Simulation summary

CuLa3Se6 (space group P2_1/m, #11) was studied in r2SCAN+rVV10, where its density-of-states mass of conduction electrons equals 1.7 m₀, its effective DOS Nc (T = 300 K) equals 5.4e+19 cm^-3, its splitting between the lowest and second-lowest conduction bands equals 0.00 eV, its effective hole mass equals 1.0 m₀, its valence band DOS mass equals 1.9 m₀ and its hole effective density of states (Nv) at room temperature equals 6.4e+19 cm^-3.
ZnMnO3 (space group Pnma) was studied in r2SCAN+U, where its density-of-states mass of conduction electrons equals 4.3 m₀, its effective DOS Nc (T = 300 K) equals 2.3e+20 cm^-3, its spacing of the two lowest conduction bands in the spin channel of the CBM equals 0.00 eV, its energy of the opposite-spin conduction band minimum above the CBM equals 0.78 eV, its effective hole mass equals 2.5 m₀ and its valence band DOS mass equals 3.4 m₀.
Within r2SCAN+U+rVV10, V2Br5Cl (space group P1) is found to have a density-of-states mass of conduction electrons of 9.4 m₀, an effective DOS Nc (T = 300 K) of 7.2e+20 cm^-3, a spacing of the two lowest conduction bands in the spin channel of the CBM of 0.01 eV, an effective hole mass of 14 m₀, a valence band DOS mass of 15 m₀ and a hole effective density of states (Nv) at room temperature of 1.4e+21 cm^-3.
C5H2Cl3N (space group P2_1/c, #14) was studied in r2SCAN+rVV10, where its density-of-states mass of conduction electrons equals 3.8 m₀, its effective DOS Nc (T = 300 K) equals 1.8e+20 cm^-3, its splitting between the lowest and second-lowest conduction bands equals 0.00 eV, its effective hole mass equals 4.8 m₀, its valence band DOS mass equals 7.2 m₀ and its hole effective density of states (Nv) at room temperature equals 4.9e+20 cm^-3.
Within r2SCAN+rVV10, K4CdAs2 (space group R-3m) is found to have a density-of-states mass of conduction electrons of 0.26 m₀, an effective DOS Nc (T = 300 K) of 3.3e+18 cm^-3, a splitting between the lowest and second-lowest conduction bands of 2.05 eV, an effective hole mass of 3.3 m₀, a valence band DOS mass of 7.7 m₀ and a hole effective density of states (Nv) at room temperature of 5.3e+20 cm^-3.
PaFeNi2O6 (space group R3, #146) was studied in r2SCAN+U, where its density-of-states mass of conduction electrons equals 21 m₀, its effective DOS Nc (T = 300 K) equals 2.4e+21 cm^-3, its spacing of the two lowest conduction bands in the spin channel of the CBM equals 0.00 eV, its energy of the opposite-spin conduction band minimum above the CBM equals 0.54 eV, its effective hole mass equals 1.9 m₀ and its valence band DOS mass equals 2.6 m₀.
Within r2SCAN, ThGeO4 (thorium germanate) (space group I4_1/amd, #141) is found to have a density-of-states mass of conduction electrons of 0.58 m₀, an effective DOS Nc (T = 300 K) of 1.1e+19 cm^-3, a splitting between the lowest and second-lowest conduction bands of 1.13 eV, an effective hole mass of 1.1 m₀, a valence band DOS mass of 7.1 m₀ and a hole effective density of states (Nv) at room temperature of 4.8e+20 cm^-3.
MgCs3H5 (space group I4/mcm, #140) was studied in r2SCAN, where its density-of-states mass of conduction electrons equals 1.9 m₀, its effective DOS Nc (T = 300 K) equals 6.5e+19 cm^-3, its splitting between the lowest and second-lowest conduction bands equals 0.01 eV, its effective hole mass equals 0.92 m₀, its valence band DOS mass equals 0.88 m₀ and its hole effective density of states (Nv) at room temperature equals 2.1e+19 cm^-3.
Within r2SCAN, Li6Pu2O7 (space group P-1) is found to have a density-of-states mass of conduction electrons of 21 m₀, an effective DOS Nc (T = 300 K) of 2.5e+21 cm^-3, a spacing of the two lowest conduction bands in the spin channel of the CBM of 0.25 eV, an effective hole mass of 8.6 m₀, a valence band DOS mass of 9.4 m₀ and a hole effective density of states (Nv) at room temperature of 7.2e+20 cm^-3.
K2B4O5(OH)4·H2O (space group P-1, #2) was studied in r2SCAN, where its density-of-states mass of conduction electrons equals 0.61 m₀, its effective DOS Nc (T = 300 K) equals 1.2e+19 cm^-3, its splitting between the lowest and second-lowest conduction bands equals 1.70 eV, its effective hole mass equals 36 m₀, its valence band DOS mass equals 16 m₀ and its hole effective density of states (Nv) at room temperature equals 1.5e+21 cm^-3.
AlRb2H2F3 (space group Cmmm, #65) was studied in r2SCAN, where its density-of-states mass of conduction electrons equals 1.5 m₀, its effective DOS Nc (T = 300 K) equals 4.7e+19 cm^-3, its splitting between the lowest and second-lowest conduction bands equals 2.08 eV, its effective hole mass equals 3.2 m₀, its valence band DOS mass equals 3.3 m₀ and its hole effective density of states (Nv) at room temperature equals 1.5e+20 cm^-3.
Within r2SCAN, PuNpCsO6 (space group C2/m, #12) is found to have a density-of-states mass of conduction electrons of 1.9 m₀, an effective DOS Nc (T = 300 K) of 6.8e+19 cm^-3, a spacing of the two lowest conduction bands in the spin channel of the CBM of 0.02 eV, an energy of the opposite-spin conduction band minimum above the CBM of 0.67 eV, an effective hole mass of 5.4 m₀ and a valence band DOS mass of 4.5 m₀.
Within r2SCAN, SrHfO3 (strontium hafnate) (space group R-3c, #167) is found to have a density-of-states mass of conduction electrons of 0.74 m₀, an effective DOS Nc (T = 300 K) of 1.6e+19 cm^-3, a splitting between the lowest and second-lowest conduction bands of 0.08 eV, an effective hole mass of 2.8 m₀, a valence band DOS mass of 7.1 m₀ and a hole effective density of states (Nv) at room temperature of 4.8e+20 cm^-3.
Within r2SCAN+rVV10, CdRbCsCl4 (space group I4mm, #107) is found to have a density-of-states mass of conduction electrons of 0.52 m₀, an effective DOS Nc (T = 300 K) of 9.5e+18 cm^-3, a splitting between the lowest and second-lowest conduction bands of 2.00 eV, an effective hole mass of 1.7 m₀, a valence band DOS mass of 3.9 m₀ and a hole effective density of states (Nv) at room temperature of 1.9e+20 cm^-3.
Within r2SCAN, TaK2SbO6 (space group Fm-3m, #225) is found to have a density-of-states mass of conduction electrons of 0.76 m₀, an effective DOS Nc (T = 300 K) of 1.6e+19 cm^-3, a splitting between the lowest and second-lowest conduction bands of 1.08 eV, an effective hole mass of 1.9 m₀, a valence band DOS mass of 7.3 m₀ and a hole effective density of states (Nv) at room temperature of 4.9e+20 cm^-3.
Within r2SCAN+U, V2MnMgO6 (space group Cm, #8) is found to have a density-of-states mass of conduction electrons of 8.7 m₀, an effective DOS Nc (T = 300 K) of 6.4e+20 cm^-3, a spacing of the two lowest conduction bands in the spin channel of the CBM of 0.07 eV, an effective hole mass of 5.5 m₀, a valence band DOS mass of 12 m₀ and a hole effective density of states (Nv) at room temperature of 9.8e+20 cm^-3.
Within r2SCAN, KPO3 (potassium metaphosphate) (space group Pnma, #62) is found to have a density-of-states mass of conduction electrons of 0.54 m₀, an effective DOS Nc (T = 300 K) of 1e+19 cm^-3, a splitting between the lowest and second-lowest conduction bands of 0.85 eV, an effective hole mass of 4.9 m₀, a valence band DOS mass of 9.3 m₀ and a hole effective density of states (Nv) at room temperature of 7.1e+20 cm^-3.
Within r2SCAN+rVV10, Pt3Rb2S4 (space group Fmmm, #69) is found to have a density-of-states mass of conduction electrons of 1.9 m₀, an effective DOS Nc (T = 300 K) of 6.7e+19 cm^-3, a splitting between the lowest and second-lowest conduction bands of 0.35 eV, an effective hole mass of 1.1 m₀, a valence band DOS mass of 1.1 m₀ and a hole effective density of states (Nv) at room temperature of 2.9e+19 cm^-3.
Within r2SCAN, NaLiPtO3 (space group P21/m) is found to have a density-of-states mass of conduction electrons of 5.2 m₀, an effective DOS Nc (T = 300 K) of 3e+20 cm^-3, a splitting between the lowest and second-lowest conduction bands of 0.13 eV, an effective hole mass of 4.9 m₀, a valence band DOS mass of 6.7 m₀ and a hole effective density of states (Nv) at room temperature of 4.4e+20 cm^-3.
Within r2SCAN, AmBiSr2O6 (space group P2_1/c, #14) is found to have a density-of-states mass of conduction electrons of 4.4 m₀, an effective DOS Nc (T = 300 K) of 2.3e+20 cm^-3, a spacing of the two lowest conduction bands in the spin channel of the CBM of 0.00 eV, an effective hole mass of 2.7 m₀, a valence band DOS mass of 2.1 m₀ and a hole effective density of states (Nv) at room temperature of 7.6e+19 cm^-3.
AuNpP2O8 (space group P-1, #2) was studied in r2SCAN, where its density-of-states mass of conduction electrons equals 6.8 m₀, its effective DOS Nc (T = 300 K) equals 4.4e+20 cm^-3, its spacing of the two lowest conduction bands in the spin channel of the CBM equals 0.01 eV, its energy of the opposite-spin conduction band minimum above the CBM equals 0.65 eV, its effective hole mass equals 21 m₀ and its valence band DOS mass equals 19 m₀.
Sr3Fe2Se6O18 (space group R-3c, #167) was studied in r2SCAN+U, where its density-of-states mass of conduction electrons equals 21 m₀, its effective DOS Nc (T = 300 K) equals 2.4e+21 cm^-3, its spacing of the two lowest conduction bands in the spin channel of the CBM equals 0.00 eV, its energy of the opposite-spin conduction band minimum above the CBM equals 0.15 eV, its effective hole mass equals 19 m₀ and its valence band DOS mass equals 14 m₀.
Ag2HgI3Br (space group Cm) was studied in r2SCAN+rVV10, where its density-of-states mass of conduction electrons equals 0.27 m₀, its effective DOS Nc (T = 300 K) equals 3.6e+18 cm^-3, its splitting between the lowest and second-lowest conduction bands equals 1.87 eV, its effective hole mass equals 1.3 m₀, its valence band DOS mass equals 2.8 m₀ and its hole effective density of states (Nv) at room temperature equals 1.2e+20 cm^-3.
CdCs3H5 (space group I4/mcm, #140) was studied in r2SCAN, where its density-of-states mass of conduction electrons equals 1.9 m₀, its effective DOS Nc (T = 300 K) equals 6.3e+19 cm^-3, its splitting between the lowest and second-lowest conduction bands equals 0.00 eV, its effective hole mass equals 0.93 m₀, its valence band DOS mass equals 0.89 m₀ and its hole effective density of states (Nv) at room temperature equals 2.1e+19 cm^-3.